An In atom (bonded to 4 O; 3.54 Å from the defect) at an O vacancy (charge 0; the missing O was bonded to 1 In, 1 Ga and 2 Zn; nearest metals Ga at 1.6 Å, Zn at 1.8 Å, In at 2.2 Å, Zn at 2.6 Å and Ga at 3.5 Å) in low-density amorphous InGaZnO₄ (5.53 g/cm³) was studied in LAK on r2SCAN geometries (remark: such values missed their lab check, which had only other elements; a learned potential made the glass), where its ¹¹⁵In nuclear quadrupole coupling constant (C_Q) equals -178 MHz.
Within r2SCAN, an In atom (bonded to 5 O and 1 H; to 5 O without the defect; 1.83 Å from the defect) at interstitial H (charge -1; as H on metal; nearest metals In at 1.8 Å, In at 1.8 Å, In at 3.2 Å, In at 3.3 Å and In at 3.5 Å) in amorphous indium gallium zinc oxide with an atomic ratio of In:Ga:Zn = 10:1:1 (remark: such values missed their lab check, which had only other elements; a learned potential made the glass; usually not the lowest form at this charge; includes a lasting rearrangement of the glass) is found to have a ¹¹⁵In nuclear quadrupole coupling constant (C_Q) of -163 MHz and a quadrupolar asymmetry of 0.07.